[AK13] Fr2KScCl6 (space group Fm-3m), lattice fixed to that of Fr2KAlCl6: onset energy of strong light absorption (abs. coeff. 10/μm) = 5.052 eV, spectral reflectance at 589 nm = 5.965 %, 589 nm refractive index = 1.646, extinction coefficient at 589 nm = 0.000, 193 nm refractive index = 1.255, extinction coefficient at 193 nm = 0.672
[HSE06] B20 RuGe (space group P213), +1.5% uniaxial strain along [001], other dimensions held (remark: doubtful): onset energy of strong light absorption (abs. coeff. 10/μm) = 0.704 eV, spectral reflectance at 589 nm = 50.47 %, 589 nm refractive index = 4.889, extinction coefficient at 589 nm = 2.191, 193 nm refractive index = 2.699, extinction coefficient at 193 nm = 2.731